First-principles data

the breaking of the Si-O bond in a cluster model of SiO2, Si(OH)2F-OSi(OH)3, on reaction with HF2⁻ in the aqueous phase (plus 6 explicit H2O, etchant conc. 1 M, proceeding associatively) was studied in LC-ωPBE-D3(BJ)/SMD//B3LYP-D4 (remark: this method missed its lab check), where its Gibbs energy barrier at 25 °C (largest rise from the reactants or any minimum reached first) equals 43.7 kJ/mol and its log10 of the Eyring rate per bond in s⁻¹ (25 °C, 1 mol/L of etchant) equals 5.1.
Within r2SCAN+rVV10, a neutral Sb atom on P's site in unpassivated clean InP(110) surface (in-plane supercell area 1.47 nm²) is found to have a mean length of the Sb atom's bonds to the host (in the top atomic layer) of 2.80 Å, a mean length of the Sb atom's bonds to the host (in the second atomic layer) of 2.76 Å, a mean length of the Sb atom's bonds to the host (in the third atomic layer) of 2.77 Å, a mean length of the Sb atom's bonds to the host (in the fourth atomic layer) of 2.74 Å and a mean length of the Sb atom's bonds to the host (in the sixth atomic layer) of 2.74 Å.
Within r2SCAN+rVV10, the band of the C-C stretch of CH bonded to two C and Ru (the lower in wavenumber of 2 such; one mode per cell) at the reacting site before the step O-Ru(C5H5)(CO)2* + H2O → O-Ru(OH)(CO)2* + CpH (earlier: RuCpEt(CO)2 binds at O-H and loses Et as C2H6) on α-cristobalite SiO2(101) with 4.9 single silanols per nm² (1.6 nm² cell) (remark: not checked against measurements) is found to have an infrared intensity (per cell, field normal to the surface) of 0.9 km/mol.
a free-standing (11-20) film of 6 cation layers cut from α (corundum, R-3c) Al2O3 (indexed on a 4.8 × 4.8 × 13.0 Å cell, with 1 × (O replaced by 2 Cl) on each face per 36 Å² cell) was studied in LDA on r2SCAN+rVV10 geometries (remark: not checked against measurements), where its surface energy (mean of both faces, relative to the crystal and free HCl and H2O at 0 K) equals 1.7 J/m2, its energy relative to the bulk α (corundum, R-3c) phase and free HCl and H2O at 0 K equals 307.8 meV per cation, its energy change from the bare film (per O replaced by 2 Cl, taking up HCl and giving off H2O, negative if favorable) equals -1.641 eV and its magnitude of the difference between its faces' vacuum levels equals 0.00 eV.